We ran PET-OMat-S (machine-learned potential) on a neutral Zr vacancy in ZrRuO4 in Cmmm (24-atom cell, from the pure elements) and found that its formation energy E_f is 9.82 eV.
When neutral Al_V in 211 MAX phase AlCV2 (vs. pure elements, 32 atoms/cell) is calculated with PBEsol, the formation energy E_f is 1.57 eV.
We ran rSCAN on neutral Si_i in GeSi3 in Imm2 (Si-rich limit, 32-atom supercell) (remark: doubtful: it includes the strain energy of another functional's geometry) and found that its formation energy E_f is 3.71 eV.
When a neutral N vacancy in Ge2N2O in Cmc21 (30-atom cell, from the pure elements) is calculated with PBE (remark: doubtful: it includes the strain energy of another functional's geometry), the formation energy E_f is 2.32 eV.
We ran LDA on neutral V_S (site 3 of 6) in Cd5HgS6 in Pm (vs. pure elements, 24 atoms/cell) (remark: doubtful: it includes the strain energy of another functional's geometry) and found that its formation energy E_f is 2.39 eV.
We ran rev-vdW-DF2 on a neutral Nb vacancy (site 1 of 3) in TaNb3S4Se4 in P3m1 (36-atom cell, from the pure elements) (remark: doubtful: it includes the strain energy of another functional's geometry) and found that its formation energy E_f is 5.48 eV.
We ran WC on neutral Pt_Sc in CaPt4Sc in F-43m (vs. pure elements, 24 atoms/cell) (remark: doubtful: it includes the strain energy of another functional's geometry) and found that its formation energy E_f is 2.66 eV.
We ran r²SCAN on a neutral O vacancy (5-fold site) in YAlO3 in Imma (40-atom cell, from the pure elements) and found that its formation energy E_f is 7.03 eV.